Calculated properties

Within HSE06 on r²SCAN geometries, an O atom (bonded to 4 In; 3.96 Å from the defect) at interstitial H (charge +1; as a hydroxyl; nearest metals Zn at 2.4 Å, Zn at 2.5 Å, In at 2.6 Å, Zn at 2.6 Å and Zn at 3.0 Å) in amorphous indium-zinc oxide (2:1 In:Zn) (remark: such values missed their lab check; a learned potential made the glass) is found to have a ¹⁷O quadrupole coupling C_Q (eQV_zz/h) of -2.99 MHz.